| Formula | Space group | Case | Functional | Remark | Total (electronic + ionic) dielectric constant |
|---|---|---|---|---|---|
| LaYV2O8 | I-4m2, No. 119 | under an applied pressure of 12 GPa | PBEsol | - | 11 |
| rhombohedral Ba2BiSbO6 | - | -2% biaxial strain parallel to (0001) | r2SCAN | - | 31 |
| InGaAl4P2As4 | Cm, No. 8 | +3% biaxial strain parallel to (100) | r2SCAN | - | 12 |
| Ba4BiSb3O10 | P1, No. 1 | - | r2SCAN | - | 22 |
| LiTiNO | Pmmn, No. 59 | - | PBEsol | doubtful | 116 |
| MgZnGeSiP4 | I-4, No. 82 | - | r2SCAN | - | 11 |
| Cs2NaGaBr6 | Fm-3m, No. 225 | cell parameters taken from Cs2NaInBr6 | r2SCAN+D3(BJ)-ATM | - | 10 |
| HfZr2SiO8 | I-42m, No. 121 | under an applied pressure of 15 GPa | PBEsol | - | 20 |
| TiSi3C4 | Amm2, No. 38 | - | PBEsol | - | 15 |
| Ca3AlGa2Si2NbO14 | C2 | - | r2SCAN | - | 20 |
| Sr2YAuO6 | Fm-3m | - | PBEsol | doubtful: two programs disagree under PBEsol | 65 |
| lithium niobite (LiNbO2) | - | uniaxial [11-20] strain of -2% | PBEsol | - | 15 |